Simulation summary

Q: What does DFT (PBEsol) give for the Ta-Ag-Au compound Ta3AgAu2 in C2/m?
A: The mean distance from Au to its 12 nearest neighbours is 2.883 Å and the mean distance from Ag to its 12 nearest neighbours is 2.882 Å.